Simulation summary

crystal  space group  system  theory  result  experiment
Zr3ZnO  Cmcm  -  isotropic Eliashberg theory in r2SCAN  isotropic Migdal–Eliashberg critical temperature 1.3 K  -
TaMo  Cmmm  -  r2SCAN  total magnetic moment per atom 0.0 μB/atom  -
CaWO4  I41/a  -  DD-RSH-CAM with spin-orbit coupling  offset of the lowest direct gap above the band gap calculated with DD-RSH-CAM 0.00 eV  -
Ca3Ga2Ge2SiO12  I4_1/acd  -  HSE06  computed smallest direct gap 5.30 eV; ρ 4.65 g/cm^3; ΔE vs. competing phases 24 meV per atom  -
Bi14MoO24  P1  -  a calculation of effective masses (r2SCAN on HSE06's structure, without spin-orbit coupling)  splitting between the top two valence bands at the VBM 0.10 eV  -
La4Bi2O9  P1  -  r2SCANh  computed energy gap 3.5 eV  -
ZnAlSbTe  R3m  -  HSE06  κ_lat (a axis, 300 K, HSE06 BTE) 16.01 W m⁻¹ K⁻¹; lattice contribution to the thermal conductivity along b at 300 K (Boltzmann transport, HSE06 hybrid functional) 16.01 W m⁻¹ K⁻¹; component of the lattice thermal conductivity tensor along c at 300 K (DFT-HSE06, BTE) 14.22 W m⁻¹ K⁻¹; thermal-conductivity-weighted median phonon mean free path at 300 K from HSE06 BTE calculations 93.3 nm; mean lattice contribution to the thermal conductivity at 300 K with all elements monoisotopic (Boltzmann equation, HSE06) 16.02 W m⁻¹ K⁻¹; four-phonon scattering fraction for heat-carrying phonons at 300 K (BTE, HSE06) 14.9 %  -
RbCu2TaTe4  Ama2  -  HSE06  computed energy gap 1.8 eV  -
CdGaSbTe  Pmn21  temperature: 300, bands: hse06, carriers: electrons, doping: 19  strained cells' stresses (r2SCAN+rVV10)  longitudinal elastic modulus (AMSET input) 77 GPa  -
NaY2Te3  Immm  -  r2SCAN  average volume per atom 30 Å3/atom  -
BaOsB  Pmmn  -  vdW-DF3-opt2  formation energy per atom -0.1 eV per atom  -
Er5BS4  I4/m  -  r2SCAN  average volume per atom 20 Å3/atom  -
Mn5Ge3  P63/mcm  (11-22) surface  r2SCAN  E_vac − E_F 4.3 eV  -
SrIn2P2  P6_3/mmc  -  G₀W₀@r2SCAN, with spin-orbit coupling where it matters, at 300 K  p-type DOS effective mass m_d* at the G₀W₀ level 0.31 m₀  -
m-hafnium dioxide  -  -  r2SCAN, quasi-harmonic to first order  mean linear thermal expansion coefficient at 300 K from r2SCAN 5.9 10⁻⁶/K; linear thermal expansivity α averaged from 300 K to 1000 K using the r2SCAN meta-GGA 7.1 10⁻⁶/K; r2SCAN-calculated mean Grüneisen constant at 300 K 1.33; isochoric temperature derivative of pressure at 300 K from r2SCAN 3.60 MPa/K  linear thermal expansion coefficient 5.85 10⁻⁶/K (monoclinic, 298 to 1273 K)
RbGeIO6  P312  -  HSE06  computed smallest direct gap 4.86 eV; computed E_gap with SO coupling 4.75 eV; ρ 4.47 g/cm^3; ΔE vs. competing phases 16 meV per atom  -
ZrGeSi  C2/c  -  anisotropic Eliashberg theory in r2SCAN  superconducting transition temperature from anisotropic Eliashberg theory in r2SCAN, including any correction for spin-orbit coupling 0.5 K  -
Cd2ZnSe3  Cmc2_1  -  r2SCAN+rVV10  average volume per atom 26 Å3/atom  -
Y2RhSi2  C2/m  (20-1) surface  r2SCAN  E_vac − E_F 2.8 eV  -
TlMn2Cl6  P-31m  -  r2SCAN+U+rVV10  highest magnetic moment on any atom 4.40 μ_B; saturation magnetisation μ_0M_s 0.00 T; E(lowest non-FM order) − E(FM) -14 meV per magnetic atom  -
(1 0 -1) ZnSnF4 surface  P-1  -  r2SCAN  γ_surf 0.3 J m-2  -
(01-15) Tm3Rh4Cd surface  R-3m  -  r2SCAN  E_vac − E_F 3.5 eV  -
Co3H  P6_3/mmc  -  r2SCAN  formation energy per atom 0.0 eV per atom  -
LiAlSe2 (lithium aluminum diselenide)  Pna2_1  -  HSE06  κ_lat (a axis, 300 K, HSE06 BTE) 8.59 W m⁻¹ K⁻¹; lattice contribution to the thermal conductivity along b at 300 K (Boltzmann transport, HSE06 hybrid functional) 8.09 W m⁻¹ K⁻¹; component of the lattice thermal conductivity tensor along c at 300 K (DFT-HSE06, BTE) 9.52 W m⁻¹ K⁻¹; thermal-conductivity-weighted median phonon mean free path at 300 K from HSE06 BTE calculations 157.0 nm; mean lattice contribution to the thermal conductivity at 300 K with all elements monoisotopic (Boltzmann equation, HSE06) 9.11 W m⁻¹ K⁻¹; four-phonon scattering fraction for heat-carrying phonons at 300 K (BTE, HSE06) 11.9 %  -